product complex of the gas-phase abstraction Ir(acac)3 + OH → Ir(CH3C(O)CHC(CH2)O)(acac)2 + H2O, doublet; acac: acetylacetonate by ωB97X-D3(BJ) -> S_rel (298 K, 1 bar, separated reactants as zero) -114.6 J/(mol K), sum of Hirshfeld charges on the atoms of the first reactant 0.24 e, net spin population (α − β) on the first reactant moiety 1.00